DFT results

LaAg3AuSi2 in Amm2; SevenNet-l3i5 (machine-learned potential); ΔEf: -0.4 eV atom⁻¹
La3TiAl2O9 in P-3m1, +1.5% (11-20) biaxial strain; r2SCAN meta-GGA; average DOS within approximately ±0.4 eV of the Fermi level: 0.133 states/eV per atom; spin polarization near the Fermi level: 73.55 %; highest spin moment of any atom: 0.732 μB; E(ε) − E(0): -3.745 meV per atom; mean in-plane normal stress in the tension-positive convention: 3.461 GPa
Ti5Rh in C2/m, +3.38% [001]/[010] shear strain; vdW-DF3-opt1; average DOS within approximately ±0.2 eV of the Fermi level: 1.449 states/eV per atom
Li3NpO4 in Fmmm; HSE06+SOC; highest spin moment of any atom: 1.807 μB; maximum absolute site-resolved orbital moment m_orb: 2.579 μB